Calculated properties

Zr3TaSi2 (space group P-3m1, #164); PET-OMat-S (machine-learned potential); formation energy: -0.5 eV per atom
MgPtAu6 (space group I4/mmm, #139); r2SCAN; compression modulus: 150 GPa
MgZn4S3Se2 (space group R3m, #160); r2SCAN; compression modulus: 69 GPa
Cd3AsCl3 (space group Pm); PBEsol; compression modulus: 16 GPa